Simulation summary

trigonal cesium tellurite in P3, No. 143
functional: DFT-r2SCAN
a: 6.800 Å
unit-cell parameter c: 7.984 Å

tetragonal Au5AgSi in P4/mmm, No. 123
functional: DFT-r2SCAN
a: 4.193 Å
unit-cell parameter c: 7.001 Å

rhombohedral Ca2RuZn3 in R-3m, No. 166
functional: DFT-PBEsol
a: 5.397 Å
unit-cell parameter c: 12.95 Å

ilmenite-type calcium stannate, substitutional platinum on the calcium site, substituted fraction x = 1/6
functional: DFT-r2SCAN
a: 5.486 Å
unit-cell parameter c: 15.28 Å
average distance from the dopant site to its 6 nearest neighbors: 2.326 Å
change in average atomic volume: -0.716 %

trigonal Ba3YHf2O9 in P-3m1, No. 164, substitutional potassium on the barium site (site 1 of 2), 11.1% K doping
functional: DFT-r2SCAN
a: 6.020 Å
unit-cell parameter c: 7.369 Å
average distance from the dopant site to its 12 nearest neighbors: 3.076 Å
change in average atomic volume: -0.131 %

tetragonal ordered SrPd2P1.5Sb0.5 in P-4m2, No. 115, substitutional cadmium on the antimony site, substituted fraction x = 1/4
functional: DFT-r2SCAN
a: 4.326 Å
unit-cell parameter c: 10.30 Å
average distance from the dopant site to its 4 nearest neighbors: 2.670 Å
change in average atomic volume: -0.516 %

hexagonal VW5N6 in P-6m2, No. 187, substitutional oxygen on the nitrogen site (site 1 of 3), substituted fraction x = 1/24
functional: DFT-r2SCAN
a: 2.836 Å
unit-cell parameter c: 17.23 Å
average distance from the dopant site to its 6 nearest neighbors: 2.315 Å
change in average atomic volume: 0.747 %

Cu3Au-type PtNi3, substitutional bismuth on the platinum site, substituted fraction x = 1/8
functional: DFT-PBEsol
a: 3.620 Å
average distance from the dopant site to its 12 nearest neighbors: 2.619 Å
change in average atomic volume: 1.699 %

rhombohedral La6IrO12 in R-3, No. 148
functional: DFT-r2SCAN
a: 10.31 Å
unit-cell parameter c: 9.928 Å

tetragonal MnCo2Ge in P4/mmm, No. 123
functional: DFT-r2SCAN
a: 3.954 Å
unit-cell parameter c: 2.966 Å

trigonal In2BAs3 in P3m1, No. 156
functional: DFT-r2SCAN
a: 4.028 Å
unit-cell parameter c: 20.09 Å

tetragonal gadolinium vanadate in I4_1/amd, No. 141, substitutional germanium on the oxygen site, substituted fraction x = 1/24
functional: DFT-PBEsol
a: 7.191 Å
unit-cell parameter c: 6.484 Å
average distance from the impurity site to its closest neighbour: 1.969 Å
change in average atomic volume: 3.088 %

Ba2MgCu3Sb4 in C222, Li substituting for Cu (4-fold site), 1 in 9
functional: DFT-r2SCAN
a: 6.699 Å
b-axis length: 6.733 Å
unit-cell parameter c: 11.19 Å
average distance from the dopant site to its 4 nearest neighbors: 2.906 Å
change in average atomic volume: 1.049 %

AgBi2S3F in P21/m
functional: DFT-r2SCAN
a: 7.366 Å
b-axis length: 3.957 Å
unit-cell parameter c: 10.92 Å

ZnMoO4 in P2/c, In substituting for Zn, 1 in 4
functional: DFT-r2SCAN
a: 4.724 Å
b-axis length: 5.758 Å
unit-cell parameter c: 4.929 Å
average distance from the dopant site to its 6 nearest neighbors: 2.153 Å
change in average atomic volume: 2.543 %

Ba4PdP2 in I-42d, Co substituting for Pd, 1 in 4
functional: DFT-r2SCAN
a: 9.779 Å
unit-cell parameter c: 9.881 Å
average distance from the dopant site to its 8 nearest neighbors: 3.521 Å
change in average atomic volume: 0.478 %

orthorhombic hafnium diselenide in Pca2_1, No. 29
functional: DFT-HSE06
a: 6.647 Å
b-axis length: 6.338 Å
unit-cell parameter c: 6.430 Å
D_calc: 8.250 g cm⁻³
average nearest-neighbor distance: 2.633 Å
average distance between Hf and its 7 nearest neighbours: 2.730 Å
lab value: HfSe2 (P-3m1): density 7.46 g/cm³

ZrFeZn4 in F-43m, Ru substituting for Fe, 1 in 4
functional: DFT-r2SCAN
a: 6.992 Å
average distance from the dopant site to its 16 nearest neighbors: 2.937 Å
change in average atomic volume: 0.468 %

hexagonal InVSe2 in P-6m2, No. 187, substitutional cadmium on the indium site, substituted fraction x = 1/9
functional: DFT-r2SCAN
a: 3.331 Å
unit-cell parameter c: 8.979 Å
average distance from the dopant site to its 8 nearest neighbors: 3.205 Å
change in average atomic volume: -0.839 %

TlCdF2Cl in P4mm, Br substituting for Cl, 16.7% Br
functional: r²SCAN+rVV10
a: 4.415 Å
unit-cell parameter c: 5.373 Å
average distance from the impurity site to its closest neighbour: 2.638 Å
change in average atomic volume: 1.238 %

SrGaSi in P-6m2, In substituting for Ga, 1 in 8
functional: DFT-r2SCAN
a: 4.217 Å
unit-cell parameter c: 4.738 Å
average distance from the dopant site to its 3 nearest neighbors: 2.533 Å
change in average atomic volume: 1.910 %

trigonal InGaAlSb3 in P3m1, No. 156
functional: DFT-r2SCAN
a: 4.444 Å
unit-cell parameter c: 21.81 Å

tetragonal cadmium indate in I4_1/amd, No. 141, substitutional lithium on the indium site, substituted fraction x = 1/8
functional: DFT-r2SCAN
a: 6.473 Å
unit-cell parameter c: 9.144 Å
average distance from the dopant site to its 6 nearest neighbors: 2.190 Å
change in average atomic volume: -1.645 %

La3Rh2PtSn3 in P31m
functional: DFT-r2SCAN
a: 7.583 Å
unit-cell parameter c: 4.206 Å